DFT results

crystal	space group	method	remark	result
Li3O5V2	C2/c, no. 15	r2SCAN+U	-	largest atomic moment 1.45 μB; magnetisation 0.00 T; lead of parallel spins over the best other order -52 meV per magnetic atom
Co2TaTe2	Pnma, no. 62	r2SCAN+rVV10	-	largest atomic moment 1.12 μB; magnetisation 0.00 T; size of the spin polarisation at Fermi level 0.0 %; lead of parallel spins over the best other order -20 meV per magnetic atom
CoAsO4	Imma	r2SCAN+U	-	largest atomic moment 2.98 μB; magnetisation 0.00 T; lead of parallel spins over the best other order -33.2 meV per magnetic atom
CuO6Pr2Sc	P21/c, no. 14	r2SCAN	4f moments left out	largest atomic moment 1.03 μB; magnetisation 0.00 T; lead of parallel spins over the best other order -16 meV per magnetic atom